Calculated properties

[DFT (r2SCAN)] TbIrGe2 in Immm, (100) surface, ending in TbIrGe2 over TbIrGe2: outer atoms move out from slab middle (Ge) = 0.21 Å, outer atoms move out from slab middle (Ir) = -0.12 Å
[r2SCAN with HSE06 band edges] CaIn2O4 in Fd-3m, V_Ca: zero phonon line (electron capture at charge -1) = 1.62 eV, relaxation energy (electron capture at charge -1) = 0.97 eV, mean phonon energy (electron capture at charge -1) = 50 meV, lower bound on the Huang Rhys factor (electron capture at charge -1) = 19.5, classical barrier to nonradiative capture (electron capture at charge -1) = 0.11 eV, emission peak if radiative (electron capture at charge -1) = 0.65 eV
[r2SCAN+rVV10 with HSE06 band edges] Rb2AgAs3Se6 in P21/c, interstitial H: emission width at 300 K (hole capture at charge 0) = 0.36 eV
[hybrid DFT (HSE06)] stannite Cu2HgSiTe4 in I-42m, Hg_Cu: transition level above valence band (+1/0) = 0.84 eV, transition level below conduction band (+1/0) = 0.00 eV
[r2SCAN+rVV10] HgCd3Se4 (110) surface in P-43m, outermost layer HgCdSe2, subsurface Cd2Se2, from the bulk band edges: ionization energy = 5.93 eV
[DFT (r2SCAN)] MgSc2S4 in Fd-3m: nearest neighbours (Mg–S) = 2.45 Å, nearest neighbours (Sc–S) = 2.59 Å
[r2SCAN+rVV10] GeAsTe2 in Pmmm, (111) surface, ending in half a plane of GeTe over AsTe: tensile surface stress averaged over directions = -0.4 N/m
[r2SCAN with HSE06 band edges] Y4Ti3GeO14 in R-3m, V_Ge, in the growth that favours it most: formation energy with Fermi level in mid gap = 3.83 eV
[DFT (r2SCAN)] HoPt2 in Fd-3m, (100) surface, ending in half a plane of Ho over 2 Pt: outer atoms move out from slab middle (Ho) = -0.23 Å
[r2SCAN+rVV10] Al2SeS2 in C2/m: calculated layer band gap = 2.60 eV, calculated layer least direct gap = 2.72 eV
[DFT (r2SCAN)] CaAu3Al7 (11-23) surface in R-3c, outermost layer Al, subsurface Ca: work function = 4.04 eV
[r2SCAN+U] FeSbO2F2 (110) surface in C2/c, outermost layer half a layer of F, subsurface half a layer of Fe, F, half a layer of F and SbO, from the bulk band edges: electron affinity = 5.51 eV